Simulation summary

Calculations on the (100) surface plane of PdBaP (I41md) (8.7 Å film) with PET-MAD-S 1.6 (machine-learned potential) yield a surface energy per unit area of 0.77 J m-2.
Calculations on Sb substituting for Si in Ca3Co4Si4 (I-42m) (1 in 12) with SCAN+rVV10 yield an average DOS within approximately ±0.4 eV of the Fermi level of 0.516 states/eV per atom.